a free-standing (001) film of 6 cation layers cut from non-polar orthorhombic (Pbcn) HfO2, indexed on a 4.9 × 5.7 × 5.2 Å cell, with 2 H2O taken up on each face per 28 Å² cell | PBEsol on r2SCAN+rVV10 geometries (remark: the same calculation in r2SCAN+rVV10 missed its lab check) | surface energy (mean of both faces, relative to the crystal and free H2O at 0 K) -0.32 J/m2 | energy change from the bare film (per H2O taken up, negative if favorable) -1.732 eV